* cobalt tetrafluoride (P2/c): r²SCAN+U energy of formation -1.67 eV/atom
* ordered Ba0.5Sr0.5I2 (Pmn21): r²SCAN+rVV10 energy of formation -2.01 eV/atom
* aluminum vanadium fluoride Al2VF9 (P-3m1): r²SCAN+U energy of formation -3.63 eV/atom
* V4O7 (P-1): r²SCAN+U energy of formation -2.51 eV/atom; vs observed: formation enthalpy = -631 kcal/mol (298 K)
* K2NiC2O6 (C2/m): r2SCAN energy of formation -1.66 eV/atom
* gadolinium zinc telluride Gd2ZnTe4 (Fd-3m): r2SCAN energy of formation -1.29 eV/atom
* TiNbMn2Ga intermetallic (I4mm): r2SCAN energy of formation -0.16 eV/atom
* boron oxide (P41212): HSE06 energy of formation -2.45 eV/atom; vs observed: B2O3 (phase not stated): formation enthalpy = -1272.8 kJ/mol (298 K, crystalline)
* CdNaOF (P4/nmm): r2SCAN energy of formation -2.06 eV/atom
* Mg12Ni2Sn3 intermetallic (I4/mmm): r2SCAN energy of formation -0.12 eV/atom
* CsPbBi intermetallic (Imm2): r2SCAN energy of formation -0.42 eV/atom
* MgNi2Be (P4/mmm): r2SCAN energy of formation -0.23 eV/atom
* MgZn2-type Re2Lu: r2SCAN energy of formation -0.34 eV/atom
* NaPdTl intermetallic (Fmmm): r2SCAN energy of formation -0.28 eV/atom
* Li2BaSn intermetallic (Pmmn): r2SCAN energy of formation -0.57 eV/atom
* CoCuBe4 intermetallic (F-43m): r2SCAN energy of formation -0.12 eV/atom
* AgK2BSe4 (P-1): r²SCAN+rVV10 energy of formation -0.64 eV/atom
* lutetium cobalt boride LuCoB2 (Pnma): r2SCAN energy of formation -0.57 eV/atom
* BaSrH3Cl (P3m1): r²SCAN+rVV10 energy of formation -1.27 eV/atom
* indium zirconium fluoride In2ZrF6 (C2/c): PBE energy of formation -2.85 eV/atom
* LiCu2Sn intermetallic (P63/mmc): r2SCAN energy of formation -0.19 eV/atom
* thallium pyrovanadate (P-3m1): r2SCAN energy of formation -1.88 eV/atom
* potassium lutetium mercury telluride KLuHgTe3 (Cmcm): r2SCAN energy of formation -1.09 eV/atom
* half-Heusler SnPtZr: PBE energy of formation -1.02 eV/atom
* Tl4Te3S8 (R-3m): PBE energy of formation -0.06 eV/atom
* tantalum ruthenium germanide TaRuGe (P-62m): PBE energy of formation -0.34 eV/atom
* potassium manganese vanadium sulfide KMn2VS4 (P2): r²SCAN+rVV10 energy of formation -1.12 eV/atom
* PtICl (R-3m): r²SCAN+rVV10 energy of formation -0.34 eV/atom
* HgB2S4 (Ama2): r²SCAN+rVV10 energy of formation -0.30 eV/atom
* sodium iron trifluoride (R-3): r2SCAN energy of formation -2.59 eV/atom
* samarium copper thorium nitride SmCuTh2N4 (P-3m1): r2SCAN energy of formation -1.43 eV/atom
* GdNiGa4 (Cmcm): r2SCAN energy of formation -0.56 eV/atom